Calculated properties

[r2SCAN] amorphous indium gallium zinc oxide with an atomic ratio of In:Ga:Zn = 3:1:1, O atom (bonded to 2 In and 2 Zn; 2.57 Å from the defect) at an O vacancy with one H 2.1 Å away (charge -1; as H on metal; the missing O was bonded to 1 In and 3 Zn; the metals nearest to the vacant site are Zn at 1.6 Å, Zn at 1.9 Å, In at 2.0 Å, Zn at 2.7 Å and Zn at 3.3 Å) (remark: not checked against measurements; a learned potential made the glass; it may ionize in a larger cell; metals trap two of the electrons, and in HSE06 such forms are almost never as stable as charge +1; without the cell's charged background, about 0.2 eV higher per unit of positive charge; with the core hole its sign may differ): initial-state ΔBE(O 1s) vs. the O mean in the defect-free film = 0.04 eV, initial-state chemical shift of the O 1s XPS binding energy from the same atom's defect-free value = 0.23 eV
[transition-state theory with Eckart tunneling on ωB97M-V//ωB97X-D3(BJ)] ligand-exchange pathway from Sn(CH3)Cl3 + Al(CH3)3 to Sn(CH3)2Cl2 + Al(CH3)2Cl in the gas phase (remark: not checked against measurements; overstated, as the saddle lies below the reactants): log10 of the per-collision reaction probability at 100 °C in the high-pressure limit = -7.0, log10 of the per-collision reaction probability at 200 °C in the high-pressure limit = -6.8, log10 of the per-collision reaction probability at 300 °C in the high-pressure limit = -6.6, log10 of the per-collision reaction probability at 400 °C in the high-pressure limit = -6.5